Calculated properties

Within r2SCAN, PdPt2AsTe (space group P21/m) is found to have a volume of 19.3 Å³ per atom.

Within HSE06, BeZn3N2O (space group #123) (remark: without LO-TO splitting) is found to have a highest phonon wavenumber at q = 0 (without LO–TO splitting) of 1309 cm^-1.

PbInYCl6 (space group #149) was studied in r²SCAN0, where its computed direct gap E_g,dir equals 5.640 eV.

AuCs5As2 (space group #166) was studied in HSE06, where its computed direct gap E_g,dir equals 1.774 eV and its hole effective mass m_h* harmonically averaged over directions equals 0.773 m_e.